Crystal & Case & Theory & Remark & Lower limit of log10 of the uptake-rate ratio Mo(110)/Si3N4 at 400 °C & Lower limit of log10 of the uptake-rate ratio Mo(110)/Si3N4 at 550 °C & Upper limit of log10(R_Mo(110)/R_Si3N4) for uptake at 400 °C & Upper limit of log10(R_Mo(110)/R_Si3N4) for uptake at 550 °C \\
\hline
Mo(110) (bare) against a-Si3N4 terminated by NH2 at 4.3 per nm² and NH at 4.3 per nm² & initial uptake of MoCl5 after the inhibitor acetylacetone (enol) (100 Pa; a full layer wherever it stays), precursor at 10 Pa & transition-state theory on r2SCAN+rVV10 (no better than guessing on published processes) & this method missed its lab check on sticking probabilities; first steps on ideal surfaces, not a film's selectivity; one patch of a glass that a learned potential made; the limits are for a further step that takes 1 s or no time; the slab has a lower form; this approach missed its lab check on selectivity; uptake on Mo(110) is rough; uptake on Si3N4 may be too high & -6.4 & 13.7 & 0.1 & 35.3 \\